DFT results

## SrCaTi₂O₆ [I4̄2m], (100)-oriented surface, thickness t = 8.1 Å
GGA-PBE results
EA: 3.76 eV

## VOCl [Pmmn], two-dimensional structure, 1L
r²SCAN results
EA: 5.46 eV

## Pb2SnSeTe2 [Imm2], (100) surface, 8.9 Å film
GGA-PBEsol results
EA: 3.94 eV

## Ga2AlAs3 [Imm2], (100) surface, 8.1 Å film
HSE06@PBE results
EA: 3.72 eV

## InGa₄P₃As₂ [Cm], (010)-oriented surface, thickness t = 5.9 Å
r²SCAN results
EA: 4.84 eV

## wurtzite InAs, (112̄0)-oriented surface, thickness t = 8.5 Å
DFT-LDA results
EA: 4.22 eV
experiment: InAs (phase not stated): electron affinity = 4.9 eV (vacuum-cleaved surface)

## HfTiO4 [I41/amd], (110) surface, 9.5 Å film
GGA-PBEsol results
EA: 4.33 eV

## As₂Se₃, neutral arsenic monovacancy (V_As) in a sheet, simulation box of 30 atoms
GGA-PBE results
remark: doubtful
EA: 4.49 eV

## SnSiO4 [C2221], (110) surface, 5.1 Å film
r2SCAN+D3(BJ) results
EA: 5.25 eV

## ZrSnS₄ [Imma], (110)-oriented surface, thickness t = 10.2 Å
DFT-LDA results
EA: 5.25 eV

## Ge₂SbAlSe₅ [P3m1], two-dimensional structure, 1L
GGA-PBEsol results
remark: doubtful
EA: 3.85 eV

## ScIn₂Cu₃O₆ [C2/m], (010)-oriented surface, thickness t = 4.9 Å
r²SCAN results
EA: 3.64 eV

## MoSTe [R3m], sheet, 1 layer
HSE06@PBE results
remark: doubtful
EA: 4.44 eV

## InGa4Sb5 [R3m], (11-20) surface, 8.8 Å film
RPBE results
EA: 3.61 eV

## AlN [F4̄3m], (110)-oriented surface, thickness t = 10.8 Å
r²SCAN results
EA: 2.71 eV
experiment: AlN (phase not stated): electron affinity = 1.9 eV (clean surface, approximate)

## GeSi2N4 [P21/m], (010) surface, 4.4 Å film
PBE+D3 results
EA: 5.24 eV

## karrooite (MgTi₂O₅), (010)-oriented surface, thickness t = 9.8 Å
HSE results
EA: 4.55 eV

## PbCdSeTe [R3m], (112̄0)-oriented surface, thickness t = 4.4 Å
DFT-LDA results
EA: 3.49 eV

## ordered Hf₀.₅Zr₀.₅S₂ [C2/m], two-dimensional structure, 1L
DFT-LDA results
EA: 5.46 eV

## ordered AlSe₀.₅S₀.₅, two-dimensional structure
GGA-PBEsol results
remark: doubtful
EA: 4.04 eV

## In₂AlSb₂As [Imm2], (100)-oriented surface, thickness t = 6.6 Å
r2SCAN+D3(BJ) results
EA: 4.58 eV

## 3C-SiC, (110)-oriented surface, slab thickness 4.6 Å, H-passivated
PBE+D3(BJ) results
EA: 2.52 eV

## Al2InGaO6 [P-3m1], (10-10) surface, 8.2 Å film
HSE06@PBE results
EA: 3.82 eV

## chalcopyrite CuInSe2 [I-42d], (110) surface, 4.1 Å film
GGA-PBE results
EA: 3.66 eV
experiment: CuInSe2 (chalcopyrite, I-42d): electron affinity = 4.48 eV